V2SrP4O14 (space group P-1), Cl at the O position (site 5 of 7), 1 of 28 replaced by r2SCAN -> unit cell dimension a 4.909 Å, unit-cell edge length b 7.217 Å, c-axis lattice parameter 7.908 Å, average distance from the dopant site to its nearest neighbor 2.017 Å, relative change in volume per atom 3.142 %
MgPd9Zn2 (space group P4/mmm) by r2SCAN -> unit cell dimension a 3.896 Å, c-axis lattice parameter 11.65 Å
ScPtPdNi (space group Pmmm) by r2SCAN -> unit cell dimension a 3.776 Å, unit-cell edge length b 3.938 Å, c-axis lattice parameter 3.954 Å
Sn6InAu5 (space group P-3m1), Zn at the Sn position (site 3 of 3), 1 of 18 replaced by PBEsol -> unit cell dimension a 4.233 Å, c-axis lattice parameter 18.21 Å, average bond length at the dopant site (6 nearest neighbors) 2.730 Å, relative change in volume per atom -1.310 %
InAgPt6 (space group P4/mmm), Li at the Ag position, 1 of 4 replaced by r2SCAN -> unit cell dimension a 3.991 Å, c-axis lattice parameter 7.916 Å, average bond length at the dopant site (12 nearest neighbors) 2.767 Å, relative change in volume per atom -0.938 %
Al5Ru6Ta (space group Cmmm) by r2SCAN -> unit cell dimension a 4.272 Å, unit-cell edge length b 12.76 Å, c-axis lattice parameter 6.031 Å
MgZnS2 (space group P-4m2), Br substituting for S, under +1.5% of biaxial strain in the (001) plane, 1 in 16 by PBEsol -> unit cell dimension a 3.940 Å, c-axis lattice parameter 5.532 Å, average bond length at the dopant site (4 nearest neighbors) 2.725 Å, relative change in volume per atom 2.002 %
Fr5AuBr4 (space group Fmmm), Se substituting for Br (site 2 of 2), 1 in 12 by HSE06 -> unit cell dimension a 7.521 Å, unit-cell edge length b 7.520 Å, c-axis lattice parameter 37.56 Å, average bond length at the dopant site (6 nearest neighbors) 3.785 Å, relative change in volume per atom 0.446 %
Ni2TbSi2 (space group I4/mmm), Ga at the Si position, 1 of 10 replaced by PBEsol -> unit cell dimension a 3.930 Å, c-axis lattice parameter 9.459 Å, average bond length at the dopant site (5 nearest neighbors) 2.378 Å, relative change in volume per atom 1.030 %
Hf3Ta3NbC7 (space group P1) by r2SCAN -> unit cell dimension a 3.206 Å, unit-cell edge length b 5.554 Å, c-axis lattice parameter 9.616 Å
Ir3Mo (space group P6_3/mmc), Zn at the Ir position, 1 of 18 replaced by r2SCAN -> unit cell dimension a 5.499 Å, c-axis lattice parameter 4.392 Å, average bond length at the dopant site (12 nearest neighbors) 2.735 Å, relative change in volume per atom -0.067 %
Au3ZnSn3 (space group R-3) by r2SCAN -> unit cell dimension a 7.953 Å, c-axis lattice parameter 17.57 Å, density ρ 10.48 g/cm³, average distance from each atom to its closest neighbor 2.732 Å, minimum nearest-neighbour distance 2.715 Å
Zr2N2Se (space group P63/mmc), Ge substituting for N, 1 in 16 by r2SCAN -> unit cell dimension a 3.713 Å, c-axis lattice parameter 13.27 Å, average bond length at the dopant site (4 nearest neighbors) 2.520 Å, relative change in volume per atom 3.416 %
Rh3V (space group P6_3/mmc) by r2SCAN -> unit cell dimension a 5.379 Å, c-axis lattice parameter 4.282 Å
Ni3Pt4V (space group I4/mmm) by r2SCAN (remark: doubtful) -> unit cell dimension a 3.830 Å, c-axis lattice parameter 14.51 Å
Ga4NP2As (space group Pm) by r2SCAN -> unit cell dimension a 6.098 Å, unit-cell edge length b 3.713 Å, c-axis lattice parameter 6.460 Å
PdMnTe4 (space group P2/m) by PBEsol -> unit cell dimension a 5.385 Å, unit-cell edge length b 3.888 Å, c-axis lattice parameter 6.842 Å, density ρ 7.789 g/cm³, average distance from each atom to its closest neighbor 2.622 Å, average nearest-neighbor distance around Pd (CN = 6) 2.690 Å
Zn2Au2La (space group I4/mmm), Mg at the Zn position, 1 of 10 replaced by r2SCAN -> unit cell dimension a 4.154 Å, c-axis lattice parameter 12.19 Å, average bond length at the dopant site (8 nearest neighbors) 2.813 Å, relative change in volume per atom 0.838 %
Nb2TaC3 (space group C2/m), O at the C position (site 1 of 2), 1 of 18 replaced by r2SCAN -> unit cell dimension a 5.483 Å, unit-cell edge length b 9.501 Å, c-axis lattice parameter 5.490 Å, average bond length at the dopant site (6 nearest neighbors) 2.375 Å, relative change in volume per atom 0.309 %
GeAs2Te4 (space group R-3m), W substituting for Ge, 1 in 4 by r²SCAN+rVV10 -> unit cell dimension a 4.099 Å, c-axis lattice parameter 39.91 Å, average bond length at the dopant site (6 nearest neighbors) 2.784 Å, relative change in volume per atom -0.346 %
PtRhYSi2 (space group Cmme), Ca at the Y position, 1 of 6 replaced by r2SCAN -> unit cell dimension a 5.813 Å, unit-cell edge length b 5.813 Å, c-axis lattice parameter 9.921 Å, average bond length at the dopant site (16 nearest neighbors) 3.190 Å, relative change in volume per atom 0.194 %
SrCaAuZn (space group Amm2) by r2SCAN -> unit cell dimension a 4.456 Å, unit-cell edge length b 4.392 Å, c-axis lattice parameter 11.48 Å, density ρ 5.767 g/cm³, average distance from each atom to its closest neighbor 2.949 Å, minimum nearest-neighbour distance 2.669 Å
Zn4Y3Mg (space group R-3m) by r2SCAN -> unit cell dimension a 4.915 Å, c-axis lattice parameter 24.51 Å
Os2B3 (space group P63/mmc), Ag substituting for Os, 1 in 16 by r2SCAN -> unit cell dimension a 2.940 Å, c-axis lattice parameter 12.90 Å, average bond length at the dopant site (7 nearest neighbors) 2.272 Å, relative change in volume per atom 1.016 %